First-principles data

| crystal | space group | functional | result |
|---|---|---|---|
| PtTh₂Cl₂ | R-3m, no. 166 | r2SCAN+rVV10 | volume per atom 28.6 Å³/atom |
| bixbyite-type Zr₂ON₂ | Ibca, no. 73 | r2SCANh | calculated band gap 2.69 eV |
| NaTlHg₂F₆ | Pmc2₁, no. 26 | r2SCAN+rVV10 | net magnetization 0.00 μB per atom |
| Ba₃SnI₂ | C2/m, no. 12 | HSE06 | calculated minimum vertical gap between the valence and conduction bands 0.55 eV |
| Ta₄As₃Te | P-6m2, no. 187 | r2SCAN | G-modulus 100 GPa; tensile modulus 250 GPa |
| CsMnO(TeO3) | C2/m | r2SCAN+U | net magnetization 0.00 μB per atom |
| Sr₂MnSnO₆ | I4/m, no. 87 | r2SCAN | volume per atom 12.1 Å³/atom |
| EuCr₂Si₂ | I4/mmm, no. 139 | r2SCAN | largest atomic magnetic moment 6.64 μB; absolute spin polarisation at the Fermi level 51 %; FM stabilisation energy against the most favourable competing order -133 meV per magnetic atom |
| Y₂Au₄InSn | R-3m, no. 166 | r2SCAN | volume per atom 21.2 Å³/atom |
| HgFeF₃ | C2/m, no. 12 | r2SCAN+U | net magnetization 0.00 μB per atom |
| CuPt-ordered InGaSb₂ | - | r2SCAN+rVV10 | net magnetization 0.00 μB per atom |
| HgFeI₄ | I-4, no. 82 | r2SCAN+U+rVV10 | volume per atom 38.9 Å³/atom |